Calculations on Bi2Ge3O9 (P63/m) (+1.5% biaxial strain in the (0001) plane) with HSE yield a computed minimum vertical band gap of 4.538 eV. With AM05, we obtain for tetragonal MnNb2Zr (P4/mmm, tetragonal) (remark: doubtful: it includes the strain energy of another functional's geometry) an E_f of 0.0 eV/atom. Calculations on Sn4PbMgSe6 (C2/m) with r²SCAN (remark: doubtful) yield a directionally averaged hole effective mass (harmonic mean) of 0.163 m_0. With MACE-MPA-0 (machine-learned potential), we obtain for Fe6CGe2 (P-62m) a C44 of 96.95 GPa, a ν_VRH of 0.316, a longitudinal wave speed cL in a polycrystal of 5.556 km/s, a vt (polycrystal) of 2.880 km/s and a Debye temperature from elastic constants of 432.0 K. Calculations on tetragonal MoO4Sr (I41/amd, tetragonal) with TASK yield an electron band mass of 1.57 m_0. Calculations on Cr4Mg (I4/m) (on the lattice of Cr4Al) with PET-OMat-S (machine-learned potential) yield a bulk modulus B of 211 GPa. Calculations on tetragonal CdO3Zn2 (I-4m2, tetragonal) (constrained to the MgZn2O3 lattice) with r²SCAN yield an avg. NN distance rNN of 1.944 Å and a ⟨d⟩ from the Cd site to its 4 NNs of 2.118 Å. With r²SCAN, we obtain for Nb2GaC (R-3m) (on the lattice of V2GaC) a computed bandgap energy of 0.0 eV. Calculations on hexagonal Ni3Ti4 (P6/mmm, hexagonal) with BEEF-vdW yield a volume of 14 Å³ per atom. With MACE-MPA-0+D3(BJ) (machine-learned potential), we obtain for trigonal Ga6S3Se2Te (P3m1, trigonal) an E_f of -0.6 eV/atom. With BEEF-vdW, we obtain for orthorhombic NiSe3Y (Pnma, orthorhombic) a near-Fermi-level density of states (DOS, window half-width ≈ 0.4 eV) of 0.384 states/eV per atom. Calculations on orthorhombic C4H12Si (Pnma, orthorhombic) with PBEsol+D3(BJ) yield a computed minimum vertical band gap of 5.824 eV. With AK13, we obtain for rhombohedral B2CrGaO6 (R-3, rhombohedral) (+1.5% uniaxial deformation along [0001]) (remark: doubtful) a directionally averaged hole effective mass (harmonic mean) of 3.467 m_0. With PET-OMat-S (machine-learned potential), we obtain for tetragonal Ag2LiSe4Ta (P-42m, tetragonal) a lowest zone-centre optic mode frequency (negative when imaginary) of 41.22 cm⁻¹. Calculations on rhombohedral Au3Bi2KRb2 (R-3m, rhombohedral) with GGA-PBEsol yield a volume of 32 Å³ per atom. With MACE-MPA-0 (machine-learned potential), we obtain for Ba2RuHgN (P4/mmm) a volume of 28 Å³ per atom. Calculations on rhombohedral ordered Hf1.5Zr1.5N (R32, rhombohedral) (under 6 GPa) with GGA-PBEsol yield a near-Fermi-level density of states (DOS, window half-width ≈ 0.2 eV) of 0.748 states/eV per atom. Calculations on tetragonal Au2O4Zn (I41/a, tetragonal) with GGA-PBEsol yield a directionally averaged hole effective mass (harmonic mean) of 0.714 m_0. Calculations on rhombohedral ordered Si2.5Ge1.5C (R3m, rhombohedral) (+2.25% shear, axes [11-20] and [1-100]) with r²SCAN yield an avg. NN distance rNN of 2.096 Å, a d_min(C–first shell) of 1.901 Å and a maximum first-shell bond length around carbon of 2.171 Å. Calculations on tetragonal CdKO2Rb (I4mm, tetragonal) ((001)-plane biaxial strain: -1.5%) with r2SCANh yield a computed minimum vertical band gap of 2.760 eV and a median optical excitation energy of 7.104 eV. Calculations on cubic MoNb (Pm-3m, cubic) (-1% uniaxial deformation along [110]) with PET-OMAD-S (machine-learned potential) yield a lowest zone-centre optic mode frequency (negative when imaginary) of 246.8 cm⁻¹. Calculations on monoclinic HfNbO4 (C2/m, monoclinic) (constrained to the HfVO4 lattice) with GGA-PBEsol yield a near-Fermi-level density of states (DOS, window half-width ≈ 0.4 eV) of 0.442 states/eV per atom. Calculations on tetragonal Al2SSe2 (I41md, tetragonal) (-3.6% uniaxial deformation along [110]) with HSE yield a computed minimum vertical band gap of 3.603 eV, a directionally averaged hole effective mass (harmonic mean) of 0.624 m_0, a ΔE vs. the undeformed cell of 1.532 meV/atom and a uniaxial stress (+ tensile, − compressive) of -0.472 GPa. With GGA-PBEsol, we obtain for rhombohedral BiFeNbO6Sr (R3, rhombohedral) a total magnetic moment per atom of 0.4 μB per atom.